Calculated properties

monoclinic ordered KGeBr2I0.5Cl0.5 (Pm) / DFT-r2SCAN / volume: 34.9 Å³/atom
trigonal Bi2Pb7 (P-31m), biaxial ε∥ = -1.6%, (0001) plane / DFT (LDA) / volume: 28.6 Å³/atom
MgLaScO4 (Aem2), on the lattice of MgLaLuO4 / SCAN / mean electron mass: 1.10 m_e
orthorhombic red lead (Pbam) / DFT (LDA) / calculated smallest direct gap: 1.432 eV
tetragonal AuNb (P4/mmm), biaxial ε∥ = -1%, (001) plane / DFT-r2SCAN (remark: doubtful) / energy relative to the unstrained cell: 1.806 meV/atom
monoclinic SnIBr2 (C2/m), biaxially strained by -3% in the (001) plane, cell otherwise fixed / HSE06+D3 / mean distance to the nearest neighbour: 2.515 Å / shortest distance from Br to its first shell of neighbours: 2.467 Å / longest distance from Br to its first shell of neighbours: 2.467 Å
monoclinic C5H4N2S2 (P21/m) / MACE-MPA-0+D3(BJ) (machine-learned potential) / volume: 12.7 Å³/atom
tetragonal Co2CeBaO6 (P4/mmm) / DFT-r2SCAN / volume: 11.2 Å³/atom